r2SCAN meta-GGA run on Mg3PtAl3Si2 (space group P-62m) finished: shear modulus = 51.8 GPa, Young's modulus = 131 GPa, Poisson ratio = 0.27, density = 4.36 g/cm³, hydrostatic bulk modulus = 94.1 GPa, universal anisotropy index = 0.02
r2SCAN meta-GGA run on Ti4CuGa5 (space group P4/m) finished: shear modulus = 71.2 GPa, Young's modulus = 180 GPa, Poisson ratio = 0.26, density = 6.65 g/cm³, hydrostatic bulk modulus = 127 GPa, universal anisotropy index = 0.34